Ge₂NCl (#31) was studied in LDA, where its calculated VBM–CBM gap equals 0.78 eV.
Al₂BiLaO₆ (#125) was studied in SevenNet-l3i5 (machine-learned potential), where its E_f equals -2.68 eV/atom.
Ga2NP (P-6m2) was studied in PBE+D3(BJ), where its mass density equals 4.432 g/cm³, its nearest-neighbor distance averaged over all atoms equals 2.113 Å, its unit cell dimension a equals 3.659 Å, its cell parameter along the c axis equals 5.958 Å and its mean distance between the gallium site and the 3 closest atoms equals 2.113 Å.
Within PBE, Zn8S7Se (Pm) (-1.5% uniaxial strain along [010]) is found to have an average volume per atom of 20.5 A^3/atom.
ordered Ta₀.₅Nb₀.₅C (#187) (+1.5% biaxial strain in the (0001) plane) was studied in r2SCAN, where its calculated VBM–CBM gap equals 0.00 eV.
Nb2MnFe (P4/mmm) was studied in PBE, where its calculated VBM–CBM gap equals 0.00 eV.
Cr₂WTaP₄ (#38) was studied in revTPSS, where its calculated VBM–CBM gap equals 0.00 eV.
Ti₂BiKO₆ (#38) was studied in PBE, where its hole effective mass (harmonic mean over directions) equals 1.598 m_0.